Calculated properties

O_i in a-InGaZnO₄, at a site where it rests at charge 0 as a peroxide ion, with O bonded to Ga at 1.95 Å, In at 2.29 Å, and O bonded to Ga at 1.90 Å, Zn at 1.97 Å
functional: HSE
remark: a learned potential made the glass; not checked against measurements, and a related check on crystals missed; a single hole may be bound too weakly; one site in one model
effective correlation energy U: -1.25 eV

O vacancy near the (1-100)-oriented 4H-SiC/SiO₂ interface, 4.6 Å from interface 2 in a-SiO₂, coordinated by 2 Si
functional: HSE
remark: one site in one model; not converged with the cell's size; this method missed its lab check
effective correlation energy U (charge +1): 0.39 eV